Crystal, Space group, Case, Functional, a-axis κph within one 100 nm crystallite [W/(m K)], Lattice contribution to the thermal conductivity along b within one grain of size 100 nm [W/(m K)], c-axis κph within one 100 nm crystallite [W/(m K)]
KNaSmNbO5, P4/nmm, at 300 K, r2SCAN, 2.4, 2.4, 1.5
Pr2Ta2O7Cl2, "C2/m, #12", for T = 300 K, r2SCAN, 2.9, 8.5, 2.8
YNbO4, P2/c, at 300 K, r2SCAN, 5.0, 4.2, 5.5
Nb2FePtSn2, "I-42d, #122", for T = 300 K, r2SCAN, 5.5, 5.5, 5.0